Calculated properties

compound, space group, system, functional, remark, calculated energy gap [eV]
Na5H4F, C2/m, -, HISS, -, 5.62
Mg3Ga2Al, -, "(010) film, about 7 Å thick ({001} on the underlying tetragonal axes), with Cd for the outermost Mg", HSE12+SOC, -, 0.00
Hg3SSe2, Cc, "(010) surface, 12.8 Å film", HSE06, -, 0.99
HgZnO2, R-3m, -, r²SCAN, -, 1.06
Ca3Pd2In3Ge, P-62m, "(10-10) slab, 6.6 Å thick layer", HSE06, -, 0.00
LiPrGe, P-62m, -, HSEsol, -, 0.25
ordered BeSn0.5Si0.5P2, I-4, "(1 0 0) slab, 13.1 Å thick layer", r²SCAN, doubtful: the gap is so narrow that the bands may be crossed or inverted, 0.09
ordered CuTe0.125Se0.375S0.5, P1, -, HSE06, -, 0.00
Lu5ScIrO12, P1, -, mBEEF, -, 0.62
Cs3H2F, Immm, "(0 0 1) slab, 13.0 Å thick layer", HSE06, -, 2.94
Hf2ZrC2N, P-3m1, "(11-20) slab, 4.9 Å thick layer", PBEsol, -, 0.00
Ti3TaW4, Cmm2, "(100) surface, 6.3 Å film", HISS, -, 0.00